DFT results

Crystal & Symmetry & Method & Result \\
\hline
Ni2ScTe3 & P21/m & r2SCAN+rVV10 & Ni 3d PDOS per atom integrated over occupied states 8.9; normalized first moment of the occupied Ni 3d projected density of states about E$_{F}$ -2.01 eV; Sc 3d PDOS per atom integrated over occupied states 1.9; normalized first moment of the occupied Sc 3d projected density of states about E$_{F}$ -2.20 eV; Te 5s PDOS per atom integrated over occupied states 1.8; normalized first moment of the occupied Te 5s projected density of states about E$_{F}$ -11.48 eV \\
Sc4HfZr3 & C2/m & DFT (r2SCAN) & Sc 3d PDOS per atom integrated over occupied states 1.8; normalized first moment of the occupied Sc 3d projected density of states about E$_{F}$ -0.99 eV; Hf 5d PDOS per atom integrated over occupied states 3.1; normalized first moment of the occupied Hf 5d projected density of states about E$_{F}$ -1.20 eV; Zr 4d PDOS per atom integrated over occupied states 3.2; normalized first moment of the occupied Zr 4d projected density of states about E$_{F}$ -1.18 eV \\
Ho$_{5}$S$_{7}$ & C2/m & DFT (r2SCAN) & Ho 5d PDOS per atom integrated over occupied states 1.9; S 3p PDOS per atom integrated over occupied states 4.7; normalized first moment of the occupied S 3p projected density of states about E$_{F}$ -4.51 eV \\
Ba$_{3}$Ru$_{4}$Ga$_{4}$ & I$\bar{4}$3m & DFT (r2SCAN) & Ba 5p PDOS per atom integrated over occupied states 5.9; normalized first moment of the occupied Ba 5p projected density of states about E$_{F}$ -13.34 eV; Ru 4d PDOS per atom integrated over occupied states 7.5; normalized first moment of the occupied Ru 4d projected density of states about E$_{F}$ -1.67 eV; Ga 4s PDOS per atom integrated over occupied states 1.4; normalized first moment of the occupied Ga 4s projected density of states about E$_{F}$ -6.11 eV \\